Calculated properties

Si-rich a-SiN:H with 13 at.% H (Si52N56H16 model), reaction Si-N + HF → Si-F + H-N of one molecule with one Si-N bond, at one 1.75 Å bond selected for its low-energy transition state, attacked Si coordinated to 3 N and 1 Si, leaving N to 3 Si at 113° and 116° to that bond / rev-vdW-DF2 on r2SCAN+rVV10 geometries (remark: the same calculation in r2SCAN+rVV10 missed its lab check on reaction energies; the glass is a bond-switching model; the attacked bond doesn't fully break) / reaction energy relative to the gas-phase molecule and the pristine glass (negative = exothermic): -0.81 eV